Simulation summary

LaMg₁₁Zn intermetallic (C2/m) | DFT (r2SCAN) | nearest-neighbour Mg–Zn distance: 2.87 angstrom | Mg–Mg nearest-neighbor distance: 2.89 angstrom | nearest-neighbour La–Mg distance: 3.59 angstrom
Ca₃TeSe₂ (Immm) | r²SCAN+rVV10 | nearest-neighbour Ca–Se distance: 2.94 angstrom | nearest-neighbour Ca–Te distance: 3.04 angstrom
La2ZnGe3 (Fmmm) | DFT (r2SCAN) | nearest-neighbour Zn–Ge distance: 2.40 angstrom | nearest-neighbour La–Ge distance: 3.29 angstrom
Cu2U3S7 (P63) | DFT (r2SCAN) | nearest-neighbour Cu–S distance: 2.20 angstrom | nearest-neighbour U–S distance: 2.65 angstrom